Calculated properties

* CaCu$_{4}$P$_{2}$ (calcium copper phosphide) in R-3m, no. 166, Co substituting for Cu (Co$_\text{Cu}$) (6-fold site), 1 in every 16 substituted: HSE06 substitution energy 1.2 eV
* D019 WIr$_{3}$, Pt substituting for Ir (Pt$_\text{Ir}$), 1 in every 18 substituted: PBEsol substitution energy 0.4 eV
* CrRhAs (chromium rhodium arsenide) in P31m, no. 157, Cu substituting for Cr (Cu$_\text{Cr}$), 1 in every 9 substituted: r2SCAN (remark: not the ground state) substitution energy 0.6 eV
* VHf2NbC4 in P-1, Cl substituting for C (next to 3 Hf, 1 Nb and 2 V), 1 in 16: HSE06 (remark: doubtful: it includes the strain energy of another functional's geometry) substitution energy 0.1 eV
* Ba$_{2}$IrCu intermetallic in R3m, no. 160, Pt substituting for Cu (Pt$_\text{Cu}$), 1 in every 7 substituted: r2SCAN substitution energy -1.1 eV
* Y$_{2}$Ge (yttrium germanide) in P31m, no. 157, Al substituting for Ge (Al$_\text{Ge}$) (site 2 of 2), 1 in every 9 substituted: r2SCAN+SOC (remark: doubtful: it includes the strain energy of another functional's geometry) substitution energy 1.4 eV
* YRu2CP in C2/c, Ca substituting for Y, 1 in 6: PBEsol substitution energy 1.1 eV
* Pd$_{13}$Al$_{9}$ intermetallic in P-3m1, no. 164, Au substituting for Pd (Au$_\text{Pd}$) (site 1 of 4), 1 in every 26 substituted: HSE06 substitution energy 0.6 eV
* V$_{7}$Ge (vanadium germanide) in Pm-3, no. 200, Sn substituting for Ge (Sn$_\text{Ge}$), 1 in every 4 substituted: LDA (remark: doubtful: it includes the strain energy of another functional's geometry) substitution energy 1.3 eV
* AgSbS in Pnma, N substituting for S, 1 in 8: PBEsol+D3(BJ) (remark: doubtful: it includes the strain energy of another functional's geometry) substitution energy 2.2 eV
* Ca$_{2}$Au$_{3}$Zn$_{4}$Sn intermetallic in C222, no. 21, Ni substituting for Au (Ni$_\text{Au}$) (8-fold site), 1 in every 9 substituted: GAM (remark: doubtful: it includes the strain energy of another functional's geometry) substitution energy 0.4 eV
* stannite Cu$_{2}$ZnGeTe$_{4}$, Sn substituting for Te (Sn$_\text{Te}$), 1 in every 16 substituted: BEEF-vdW (remark: doubtful: it includes the strain energy of another functional's geometry) substitution energy 1.2 eV